Computed values

Calculations on Lu3Ir2Ge3 (Cmcm) with DFT-r2SCAN yield a formation enthalpy of -0.98 eV atom⁻¹.
Calculations on Y2GeAs (Cmcm) with DFT-r2SCAN yield a formation enthalpy of -1.38 eV atom⁻¹.
Calculations on InSnF3 (Cmcm) with r2SCAN+rVV10 yield a formation enthalpy of -2.17 eV atom⁻¹.
With r2SCAN+rVV10, we obtain for SrSn5Cl12 (C2/m) a formation enthalpy of -1.41 eV atom⁻¹.
With DFT-r2SCAN, we obtain for Ba5Ca6 (Immm) a formation enthalpy of 0.08 eV atom⁻¹.
With DFT-r2SCAN, we obtain for Ru2HfGa (P4/mmm) a formation enthalpy of -0.65 eV atom⁻¹.
With r2SCAN+rVV10, we obtain for Ta2PtS6 (C2/m) a formation enthalpy of -0.99 eV atom⁻¹.
With DFT-r2SCAN, we obtain for Hf3Ru2Zn (P4/mmm) a formation enthalpy of -0.65 eV atom⁻¹.
With DFT-r2SCAN, we obtain for Fe4Rh5Au (P4/mmm) a formation enthalpy of -0.19 eV atom⁻¹.
With DFT-r2SCAN, we obtain for HfZrFeCo (F-43m) a formation enthalpy of -0.23 eV atom⁻¹.
With r2SCAN+rVV10, we obtain for rock-salt CaPo a formation enthalpy of -1.63 eV atom⁻¹.
With DFT-r2SCAN, we obtain for CaZnGe (P-6m2) a formation enthalpy of -0.60 eV atom⁻¹.
Calculations on TlSrAlF6 (Imma) with DFT-r2SCAN yield a formation enthalpy of -3.56 eV atom⁻¹.
Calculations on Au7Al (Fm-3m) with DFT-r2SCAN yield a formation enthalpy of -0.08 eV atom⁻¹.
Calculations on La5IrAg2 (Pbam) with DFT-r2SCAN yield a formation enthalpy of -0.39 eV atom⁻¹.
Calculations on Ba12Pt2Ag5 (C2/m) with DFT-r2SCAN yield a formation enthalpy of -0.33 eV atom⁻¹.